Computed values

Compound; Method; Remark; Thermodynamic energy threshold E_thr at 0 K [eV]
dissociative electron capture by gaseous GaCl2I to give GaCl2 + I⁻; r2SCAN-D4//ωB97X-D3(BJ); not checked against measurements; -0.13
gas-phase ion-pair formation e⁻ + CoCl2(NHMe2) → CoCl2⁻ + HNMe2⁺ + e⁻; ωB97M-V//ωB97X-D3(BJ); not checked against measurements; 6.95
gas-phase dissociative ionization e⁻ + Al(vinyl) → Al⁺ + C2H3 + 2 e⁻; PBE0-D3(BJ)//ωB97X-D3(BJ); not checked against measurements; 9.38
gas-phase dissociative electron attachment e⁻ + Al(SiMe3)Cl2 → AlCl2⁻ + SiMe3; r2SCAN-D4//ωB97X-D3(BJ); not checked against measurements; 0.75